{"compound": "ZrC", "space_group": "F-43m", "system": "on the lattice of SnC", "method": "PBEsol", "mean distance to the nearest neighbour [Å]": 2.177, "mean distance from the Zr site to its 4 nearest neighbours [Å]": 2.177}
{"compound": "MoSnS4", "system": "2D slab", "method": "LDA", "mean distance to the nearest neighbour [Å]": 2.413, "height between the outermost atoms [Å]": 2.844, "lattice constant a [Å]": 3.378, "lattice constant b [Å]": 6.375, "mean distance from the Mo site to its 6 nearest neighbours [Å]": 2.397}
{"compound": "InGa5As6", "space_group": "P3m1", "system": "-3% uniaxial strain along [0001], other dimensions held", "method": "PBEsol", "mean distance to the nearest neighbour [Å]": 2.429, "shortest distance from As to its first shell of neighbours [Å]": 2.403, "longest distance from As to its first shell of neighbours [Å]": 2.580}
{"compound": "InGa3P3As", "space_group": "Cm", "system": "-3% biaxial strain in the (001) plane, other dimensions held", "method": "PBEsol", "mean distance to the nearest neighbour [Å]": 2.336, "shortest distance from Ga to its first shell of neighbours [Å]": 2.296, "longest distance from Ga to its first shell of neighbours [Å]": 2.427}
{"compound": "K2NiF4-type Sr2MoO4", "system": "+4.5% shear strain between [001] and [100]", "method": "PBEsol", "mean distance to the nearest neighbour [Å]": 2.120, "shortest distance from Mo to its first shell of neighbours [Å]": 1.939, "longest distance from Mo to its first shell of neighbours [Å]": 2.099}
{"compound": "In2GaAlO6", "space_group": "R3", "system": "+1.5% biaxial strain in the (11-20) plane, other dimensions held", "method": "PBEsol", "mean distance to the nearest neighbour [Å]": 1.970, "shortest distance from Al to its first shell of neighbours [Å]": 1.900, "longest distance from Al to its first shell of neighbours [Å]": 2.033}
{"compound": "WMoN2", "space_group": "P-3m1", "system": "-1.5% biaxial strain in the (0001) plane, other dimensions held", "method": "PBE", "mean distance to the nearest neighbour [Å]": 2.168, "shortest distance from N to its first shell of neighbours [Å]": 2.166, "longest distance from N to its first shell of neighbours [Å]": 2.173}
{"compound": "Zr2AgIn", "space_group": "P4mm", "system": "on the lattice of Ti2AgIn", "method": "LDA", "mean distance to the nearest neighbour [Å]": 2.778, "mean distance from the Zr site to its 14 nearest neighbours [Å]": 3.008}
{"compound": "CaI2", "system": "2D slab", "method": "PBEsol", "mean distance to the nearest neighbour [Å]": 3.110, "height between the outermost atoms [Å]": 3.526, "lattice constant a [Å]": 4.438, "mean distance from the Ca site to its 6 nearest neighbours [Å]": 3.110}
{"compound": "Ru2ClBr5", "space_group": "Amm2", "system": "-1.5% uniaxial strain along [100], other dimensions held", "method": "PBE+D3(BJ)", "mean distance to the nearest neighbour [Å]": 2.446, "shortest distance from Br to its first shell of neighbours [Å]": 2.483, "longest distance from Br to its first shell of neighbours [Å]": 2.496}
{"compound": "CsPbBr3", "space_group": "Pm-3m", "system": "on the lattice of CsPbI3", "method": "r²SCAN", "mean distance to the nearest neighbour [Å]": 3.438, "mean distance from the Br site to its 2 nearest neighbours [Å]": 3.175}
{"compound": "AuCuSn8", "space_group": "C222", "system": "+1% biaxial strain in the (001) plane, other dimensions held", "method": "PBE", "mean distance to the nearest neighbour [Å]": 2.834, "shortest distance from Au to its first shell of neighbours [Å]": 2.921, "longest distance from Au to its first shell of neighbours [Å]": 2.959}
{"compound": "Ga2SeS", "system": "sheet, -2% biaxial strain in its plane", "method": "PBEsol", "mean distance to the nearest neighbour [Å]": 2.388, "height between the outermost atoms [Å]": 4.800, "shortest distance from Ga to its first shell of neighbours [Å]": 2.349, "longest distance from Ga to its first shell of neighbours [Å]": 2.442}
{"compound": "Ta2W3N5", "space_group": "P-6m2", "system": "on the lattice of V2W3N5", "method": "PBE", "mean distance to the nearest neighbour [Å]": 2.145, "mean distance from the Ta site to its 6 nearest neighbours [Å]": 2.159}
{"compound": "SnMgO2", "system": "sheet, -2% biaxial strain in its plane", "method": "r²SCAN", "mean distance to the nearest neighbour [Å]": 2.008, "height between the outermost atoms [Å]": 6.953, "shortest distance from O to its first shell of neighbours [Å]": 1.943}
{"compound": "MnS", "space_group": "Cmc21", "system": "+3% shear strain between [100] and [010]", "method": "PBEsol", "mean distance to the nearest neighbour [Å]": 2.316, "shortest distance from S to its first shell of neighbours [Å]": 2.316, "longest distance from S to its first shell of neighbours [Å]": 2.335}
{"compound": "SrBaRu2O6", "space_group": "P4/mmm", "system": "-1.5% biaxial strain in the (001) plane, other dimensions held", "method": "PBEsol", "mean distance to the nearest neighbour [Å]": 2.108, "shortest distance from Sr to its first shell of neighbours [Å]": 2.722, "longest distance from Sr to its first shell of neighbours [Å]": 2.749}
{"compound": "Fe5Pd3Pt2", "space_group": "R-3m", "system": "on the lattice of Fe5Mn3Pt2", "method": "PBE", "mean distance to the nearest neighbour [Å]": 2.500, "mean distance from the Pd site to its first shell of neighbours [Å]": 2.662}
{"compound": "PtP2SnSe6", "space_group": "C2", "system": "+1% uniaxial strain along [001], other dimensions held", "method": "rev-vdW-DF2", "mean distance to the nearest neighbour [Å]": 2.306, "shortest distance from Sn to its first shell of neighbours [Å]": 2.856, "longest distance from Sn to its first shell of neighbours [Å]": 3.273}
{"compound": "W3CrO12", "space_group": "P4/mmm", "system": "on the lattice of W3MoO12", "method": "PBEsol", "remark": "doubtful", "mean distance to the nearest neighbour [Å]": 1.887, "mean distance from the Cr site to its 6 nearest neighbours [Å]": 1.872}
{"compound": "Pt3Zn3Ga2", "space_group": "Pmm2", "system": "on the lattice of Pt3Zn3Sn2", "method": "PBEsol", "mean distance to the nearest neighbour [Å]": 2.615, "mean distance from the Ga site to its first shell of neighbours [Å]": 2.892}
{"compound": "Mo3SnTe8", "system": "sheet, +1.2% biaxial strain in its plane", "method": "PBE+D3(BJ)", "mean distance to the nearest neighbour [Å]": 2.782, "height between the outermost atoms [Å]": 11.16, "shortest distance from Sn to its first shell of neighbours [Å]": 2.908, "longest distance from Sn to its first shell of neighbours [Å]": 3.545}
{"compound": "Co3Ni2Si10", "space_group": "Immm", "system": "+3% biaxial strain in the (001) plane, other dimensions held", "method": "PBEsol", "mean distance to the nearest neighbour [Å]": 2.333, "shortest distance from Co to its first shell of neighbours [Å]": 2.323, "longest distance from Co to its first shell of neighbours [Å]": 2.357}
{"compound": "Au3CdNiSe4", "space_group": "P-43m", "system": "on the lattice of Ag3CdNiSe4", "method": "PBE", "mean distance to the nearest neighbour [Å]": 2.561, "mean distance from the Au site to its 4 nearest neighbours [Å]": 2.599}
{"compound": "RuCoCu2", "space_group": "Fm-3m", "system": "on the lattice of RuCoAl2", "method": "PBE", "mean distance to the nearest neighbour [Å]": 2.541, "mean distance from the Cu site to its 8 nearest neighbours [Å]": 2.541}
{"compound": "Sn4Ge3Si3", "space_group": "R3m", "system": "+5.4% shear strain between [11-20] and [0001]", "method": "PBEsol", "mean distance to the nearest neighbour [Å]": 2.520, "shortest distance from Si to its first shell of neighbours [Å]": 2.349, "longest distance from Si to its first shell of neighbours [Å]": 2.591}
{"compound": "ScTaO4", "space_group": "P21/c", "system": "on the lattice of YTaO4", "method": "PBE", "mean distance to the nearest neighbour [Å]": 1.988, "mean distance from the Sc site to its 7 nearest neighbours [Å]": 2.345}
{"compound": "Ru5NiGe3Si3", "space_group": "Imm2", "system": "+2.4% uniaxial strain along [010], other dimensions held", "method": "r²SCAN", "mean distance to the nearest neighbour [Å]": 2.548, "shortest distance from Si to its first shell of neighbours [Å]": 2.547, "longest distance from Si to its first shell of neighbours [Å]": 3.025}
{"compound": "ZrHfGe2Si2", "space_group": "C2", "system": "on the lattice of ZrTiGe2Si2", "method": "PBEsol", "mean distance to the nearest neighbour [Å]": 2.624, "mean distance from the Hf site to its 14 nearest neighbours [Å]": 2.942}
{"compound": "CuZrWO6", "space_group": "P42nm", "system": "+2% biaxial strain in the (110) plane, other dimensions held", "method": "PBEsol", "mean distance to the nearest neighbour [Å]": 1.963, "shortest distance from O to its first shell of neighbours [Å]": 1.898, "longest distance from O to its first shell of neighbours [Å]": 2.171}
{"compound": "BaZnO2", "space_group": "P3121", "system": "+1.5% biaxial strain in the (0001) plane, other dimensions held", "method": "PBE", "mean distance to the nearest neighbour [Å]": 2.160, "shortest distance from Zn to its first shell of neighbours [Å]": 1.970, "longest distance from Zn to its first shell of neighbours [Å]": 2.079}
{"compound": "BiSb", "space_group": "P2/c", "system": "+1% biaxial strain in the (001) plane, other dimensions held", "method": "PBEsol", "mean distance to the nearest neighbour [Å]": 2.972, "shortest distance from Sb to its first shell of neighbours [Å]": 2.934, "longest distance from Sb to its first shell of neighbours [Å]": 3.501}